First-principles data

At the RPBE on rescaled r2SCAN geometries level, a free-standing wire, 0.99 nm across and running along [111], of Nb in Im$\bar{3}$m, #229 (12 atoms per repeat) (remark: not checked against measurements; the relaxation wasn't fully converged) shows an energy ΔE above the bulk crystalline phase (T = 0 K) of 0.962 eV/atom and an effective surface energy γ$_{eff}$ at 0 K (excess energy per nominal area) of 2.05 J/m2.
At the r2SCAN level, the oxygen-oxygen pair (O$_{i}$–O$_{i}$) in baddeleyite (ZrO$_2$) (charge +2, C1 symmetry, local vibrational mode: the highest of 2, mainly a stretch of O-O) (remark: its lab check passed, but had no case like this) shows a harmonic isotopic frequency shift on replacing ¹⁶O with ¹⁸O at both O sites of the defect of -25.1 1/cm and a harmonic mode shift Δν upon ¹⁸O labeling of one ¹⁶O site 1.48 Å away from the defect O of -24.6 1/cm.
At the r2SCAN+rVV10 level, one In atom on suspended single-layer 1H-MoTe$_2$ with one O substituting for Te on the upper side (where it lands from above) (remark: this method missed its lab check) shows a z − z$_{mid}$, with z$_{mid}$ the mid-plane of the sheet of 3.31 Å.
At the LAK on r2SCAN geometries level, an H atom (neighbours Ga at 1.59 Å (which has 3 O), Ga at 2.02 Å (4 O); nearest O at 2.73 and 2.74 Å) at an O vacancy holding two H (charge +1; as one H on metal and a hydroxyl; the missing O was bonded to 3 Ga; nearest metals Ga at 1.9 Å, Ga at 1.9 Å, Ga at 2.5 Å, Ga at 3.3 Å and Ga at 3.5 Å) in a-Ga$_2$O$_3$ (remark: a learned potential made the glass; this form is never the stable one in HSE06) shows a N$_s$↑ − N$_s$↓ in the atom's PAW sphere of 0.001 electrons.
According to scalar-relativistic Hartree-Fock, a pair of neutral Rb and Xe atoms in vacuum (lowest electronic state found, head-on collision, by centre-of-mass energy) (remark: not checked against measurements) has a minimum interatomic separation R$_{min}$ in a collision at 1000 eV of 0.704 Å and a minimum interatomic separation R$_{min}$ in a collision at 3000 eV of 0.4929 Å.
According to ωB97M-V//ωB97X-D3(BJ), the gas-phase dissociation SeH(NCO)⁻ → SeH + NCO⁻ (remark: not checked against measurements) has an energy change on dissociation at 0 K of 0.49 eV.
At the optB88-vdW//rev-vdW-DF2 level, the reaction CHCHO* → C2H2* + O* on Ru(10-15) (remark: not checked against measurements) shows a reaction energy with each species adsorbed separately of -0.99 eV.
According to HSE06, the boron vacancy (VB) in hexagonal BN (at the measured lattice, charge -1, spin 1, about D3h symmetry) (remark: such values missed their lab check; not corrected for spin contamination) has a ZFS parameter D (spin-spin only) of 2690 MHz and an absolute value of the rhombic ZFS parameter E (spin-spin part) of 0.00 MHz.